Computed values

At the LDA level, wurtzite-type AlN with scandium substituted on 27.1% of the cation sites ((0001) growth plane, -1% biaxial strain, disorder represented by a single quasi-random Al₃₅Sc₁₃N₄₈ supercell) (remark: the same calculation in HSE06 missed its lab check) shows a calculated electronic band gap (counting any defect levels) of 3.57 eV.
At the r²SCAN+rVV10 level, cation–anion co-doped tetragonal Hf₀.₅Zr₀.₅O₂ (P42/nmc) with La on 6.25% of cation sites and F on 3.12% of anion sites (fully relaxed Hf₁₅Zr₁₅La₂O₆₂F₂ supercell, one special quasi-random structure) (remark: not checked against measurements) shows a calculated electronic band gap (counting any defect levels) of 4.75 eV.
At the HSE06 on r²SCAN+rVV10 geometries level, polar orthorhombic (Pca21) Hf0.5Zr0.5O2 ((111) film at 0% biaxial strain, one quasi-random Hf16Zr16O64 cell, lowest unconstrained path found for polarization reversal in 32 formula units) shows a calculated electronic band gap (at the transition state) of 5.72 eV.
According to HSE06 on r²SCAN+rVV10 geometries, a 5-monolayer-thick WSe₂ film stacked AbA/BcB/AbA/BaB/AcA from bottom to top (stacking listed bottom to top, anions in uppercase) (remark: not checked against measurements) has a calculated electronic band gap of 1.63 eV.
At the GGA-PBEsol level, AlN (wurtzite), In content 25% of all cation sites, adjacent basal planes filled in turn by In (Al₃₆In₁₂N₄₈ supercell, cell shape and volume relaxed to zero stress) (remark: the same calculation in HSE06 missed its lab check) shows a calculated electronic band gap (counting any defect levels) of 1.40 eV.
According to HSE06 on r²SCAN+rVV10 geometries, zinc blende ZnO doped with 8.33% Ca on the cation sites (fully relaxed Zn₄₄Ca₄O₄₈ supercell, one special quasi-random structure) (remark: this method missed its lab check) has a calculated electronic band gap (counting any defect levels) of 2.65 eV.
According to GGA-PBEsol, NaCl-type AlN with Er substituting 8.33% of the cations (fully relaxed Al₄₄Er₄N₄₈ supercell, one special quasi-random structure) (remark: the same calculation in HSE06 missed its lab check; 4f levels left out) has a calculated electronic band gap (counting any defect levels) of 2.86 eV.
According to HSE06, P42/nmc tetragonal HfO₂ containing 6.25% tin on the metal sites (fully relaxed Hf₃₀Sn₂O₆₄ supercell, one special quasi-random structure) (remark: not checked against measurements; the tetragonal cell is distorted, and is tetragonal only on average) has a calculated electronic band gap (counting any defect levels) of 5.79 eV.